First-principles data

PbAl2O4 [Cmcm] by r²SCAN (remark: with spin-orbit coupling) -> energy above competing phases 60 meV/atom
Mg2Be6PoTe7 [P-4m2] by r2SCAN+rVV10 -> density 4.98 g/cm³, energy above competing phases 47 meV/atom, cohesive energy 3.45 eV/atom
K2CdSnO4 [I-4] by r²SCAN -> density 4.30 g/cm³, energy above competing phases 45 meV/atom, cohesive energy 3.78 eV/atom
Ga24NbB7N32 [P1] by r²SCAN -> volume 10.5 Å³/atom